Computed values

| formula | case | method | remark | result |
|---|---|---|---|---|
| methylated amorphous SiO2 with 2.8 × 10¹⁴ Si-CH3/cm² and 1.4 × 10¹⁴ OH/cm² (SiOCH model) | reaction [C7H5O2]* + Ru(tmm)(CO)3 → [C7H5O2]Ru(tmm)(CO)2* + CO (Ru(tmm)(CO)3 = tricarbonyl(trimethylenemethane)ruthenium) at a full inhibitor layer of benzoic acid (bound by PhCOOH + OH* → C7H5O2* + H2O; 0.7 per nm²), lateral cell area: 1.45 nm² | optB88-vdW//r2SCAN+rVV10 | not checked against measurements; an unconfirmed saddle; one patch of a glass that a learned potential made; the slab may have a lower form | energy of the transition state with respect to the separated reactants 1.03 eV; transition-state energy relative to the adsorbed state 1.84 eV |
| clean Mo(110) | reaction Hf(NMe2)4 → Hf(NMe2)3* + NMe2* (Hf(NMe2)4 = tetrakis(dimethylamido)hafnium) at a full inhibitor layer of acetic acid (bound by AcOH → C2H3O* + O* + ½ H2; 3.9 per nm²), lateral cell area: 1.54 nm² | rev-vdW-DF2//r2SCAN+rVV10 | not checked against measurements; an unconfirmed saddle | energy of the transition state with respect to the separated reactants 0.11 eV; transition-state energy relative to the adsorbed state 0.87 eV; change in transition-state energy due to the inhibitor (inhibited − uninhibited, most favorable site on each) 2.85 eV |